Simulation summary

When the (11-20) surface plane of Na1 S2 Sc1 (space group #166) (7.4 Å thick film) is calculated with HISS, the theoretical E_g is 3.7 eV.